When P-421m BaS3(101) on P42/mbc PdSe(110) is calculated with r²SCAN+rVV10, the interface dipole is -0.816 eV.
We ran r²SCAN+rVV10 on Pbcn W2C(010) on R-3c AlF3(01-12) and found that its shortest nearest-neighbor distance across the interface is 2.19 Å and its interface dipole is -1.44 eV.
We ran r²SCAN+rVV10 with HSE06 band edges on Fm-3m NaCl(100) on P-43m Cu3VSe4(100) and found that its barrier height for holes going from NaCl to Cu3VSe4 is -2.94 eV and its barrier height for electrons going from Cu3VSe4 to NaCl is 2.05 eV.
We ran r2SCAN on the (150) facet of La1 Mn1 Si2 (Cmcm, orthorhombic) and found that its E_surf is 1.0 J m-2.
We ran r²SCAN+rVV10 with HSE06 band edges on ε-GaSe (0001) with a hexagonal ZnS (0001)A [4H polytype] overlayer and found that its barrier height for holes going from ZnS to GaSe is -1.44 eV and its barrier height for electrons going from GaSe to ZnS is 0.222 eV.
When Dy3 Fe1 Ge3 (C2/m, monoclinic) is calculated with r²SCAN+rVV10 (remark: 4f moments left out), the largest site-resolved magnetic moment is 2.55 μB, the magnetic polarization J is 0.00 T, the absolute spin polarisation at the Fermi level is 0.00 % and the energetic preference for ferromagnetism over the lowest-lying alternative ordering is -88 meV per magnetic atom.
When the hexagonal C (0001)/tetragonal Sr4P2O (101) interface is calculated with r²SCAN+rVV10 with HSE06 band edges (remark: this method failed a lab check: a barrier's change between two metals on one substrate), the Φ_Bn is 1.60 eV and the Φ_Bp is 0.310 eV.
When orthorhombic BaGeO3 (001) covered by fcc Pd (100), coincidence cell 2 is calculated with r²SCAN+rVV10, the shortest nearest-neighbor distance across the interface is 2.13 Å and the interface dipole is 1.82 eV.